DFT results

The neutral point defect Vac(Zn) (site 2 of 2) in MgHgZnS3 in No. 156 (calculated in a cell of 48 atoms) was studied in HISS, where its calculated widest gap near the Fermi level equals 2.047 eV, its calculated gap between filled and empty levels equals 0.000 eV, its net spin moment of the cell equals 2 μB and its largest spin moment on one atom equals 0.374 μB.

Within DFT-HSE06, In4Ga3AlN8 in No. 35 is found to have a calculated widest gap near the Fermi level of 1.724 eV and a calculated gap between filled and empty levels of 1.724 eV.

The point defect Sn(Bi) in BiTeO3I in No. 14 (site fraction 1/4) was studied in SCAN+rVV10, where its calculated widest gap near the Fermi level equals 1.074 eV and its calculated gap between filled and empty levels equals 0.550 eV.

Within DD-r2SCANH, In3GaSe4 in No. 160 is found to have a calculated widest gap near the Fermi level of 1.393 eV and a calculated gap between filled and empty levels of 1.393 eV.

Within MN12-SX, Na2MgH4S2O8 in No. 2 is found to have a calculated widest gap near the Fermi level of 5.967 eV and a calculated gap between filled and empty levels of 5.967 eV.

A neutral O interstitial in Rb4IrO4 in I4/m (36-atom cell) was studied in evGW@r2SCAN (remark: not the ground state), where its calculated widest gap near the Fermi level equals 3.212 eV and its calculated gap between filled and empty levels equals 3.212 eV.

Within DFT-HSE06, Sb substituting for Se (site 1 of 2) in Li2BaSiSSe3 in Cm (1 in 12) is found to have a calculated widest gap near the Fermi level of 1.174 eV, a calculated gap between filled and empty levels of 0.917 eV, a net spin moment of the cell of 1 μB and a largest spin moment on one atom of 0.278 μB.

Within HSE12, KNa2PO3S in No. 8 is found to have a calculated widest gap near the Fermi level of 5.819 eV and a calculated gap between filled and empty levels of 5.819 eV.